{"compound": "MoRuAl", "space_group": "I4mm", "method": "PBEsol", "phonon-limited resistivity at 300 K [μΩ cm]": 15}
{"compound": "CaZnSi", "space_group": "C2/m, no. 12", "system": "in the CaZnAl lattice", "method": "r²SCAN", "phonon-limited resistivity at 300 K [μΩ cm]": 59}
{"compound": "SrNi2Ge2", "space_group": "I4/mmm, no. 139", "method": "PBEsol", "phonon-limited resistivity at 300 K [μΩ cm]": 29}
{"compound": "LaZn3Si", "space_group": "I4mm, no. 107", "system": "in the LaZn3Al lattice", "method": "PBEsol", "phonon-limited resistivity at 300 K [μΩ cm]": 24}
{"compound": "CdPdNiIn", "space_group": "F-43m, no. 216", "method": "r²SCAN", "phonon-limited resistivity at 300 K [μΩ cm]": 8}
{"compound": "SrNiSiN", "space_group": "P4/nmm, no. 129", "method": "r²SCAN", "phonon-limited resistivity at 300 K [μΩ cm]": 46}
{"compound": "Ag3Al5", "space_group": "P4mm", "method": "PBEsol", "phonon-limited resistivity at 300 K [μΩ cm]": 7}
{"compound": "NbCu5", "space_group": "F-43m, no. 216", "system": "in the ZrCu5 lattice", "method": "PBEsol", "remark": "doubtful", "phonon-limited resistivity at 300 K [μΩ cm]": 81}
{"compound": "MoIrNiZn", "space_group": "I-4m2", "method": "PBEsol", "phonon-limited resistivity at 300 K [μΩ cm]": 30}
{"compound": "Pd5In", "space_group": "R32, no. 155", "method": "PBEsol", "phonon-limited resistivity at 300 K [μΩ cm]": 8}
{"compound": "HfTiW", "space_group": "Imma, no. 74", "method": "PBEsol", "phonon-limited resistivity at 300 K [μΩ cm]": 73}
{"compound": "Zr2Cu2Si2AsP", "space_group": "P4mm, no. 99", "method": "PBEsol", "phonon-limited resistivity at 300 K [μΩ cm]": 17}
{"compound": "HfPtAgCu", "space_group": "I-4m2, no. 119", "system": "in the HfPtPdCu lattice", "method": "PBEsol", "phonon-limited resistivity at 300 K [μΩ cm]": 26}
{"compound": "AgTi", "space_group": "P-6m2, no. 187", "method": "PBEsol", "phonon-limited resistivity at 300 K [μΩ cm]": 53}
{"compound": "CaRu2GeAs", "space_group": "I4mm", "system": "on the lattice of SrRu2GeAs", "method": "PBEsol", "phonon-limited resistivity at 300 K [μΩ cm]": 29}
{"compound": "YAgCuSi2", "space_group": "I-4m2, no. 119", "method": "PBEsol", "phonon-limited resistivity at 300 K [μΩ cm]": 11}
{"compound": "Ta2Mo3Ni", "space_group": "R-3m", "method": "PBEsol", "phonon-limited resistivity at 300 K [μΩ cm]": 71}
{"compound": "Nb2Si", "space_group": "I4/mcm, no. 140", "method": "PBEsol", "phonon-limited resistivity at 300 K [μΩ cm]": 40}
{"compound": "CdAg", "space_group": "P4/nmm, no. 129", "system": "in the AuAg lattice", "measured": "unstrained CdAg (Pm-3m): resistivity = 6.6 μΩ cm (298 K)", "method": "r²SCAN", "phonon-limited resistivity at 300 K [μΩ cm]": 3}
{"compound": "BaAl3Si", "space_group": "I4mm, no. 107", "method": "PBEsol", "phonon-limited resistivity at 300 K [μΩ cm]": 26}
{"compound": "Pd7In", "space_group": "Fm-3m, no. 225", "method": "PBEsol", "phonon-limited resistivity at 300 K [μΩ cm]": 14}
{"compound": "Zr2PdAuCu2In2", "space_group": "P-4m2", "system": "on the lattice of Zr2PdNiCu2In2", "method": "PBEsol", "phonon-limited resistivity at 300 K [μΩ cm]": 18}
{"compound": "Ti3Mo2", "space_group": "R-3m, no. 166", "method": "r²SCAN", "phonon-limited resistivity at 300 K [μΩ cm]": 56}
{"compound": "Zn7Rh", "space_group": "Fm-3m, no. 225", "method": "PBEsol", "phonon-limited resistivity at 300 K [μΩ cm]": 13}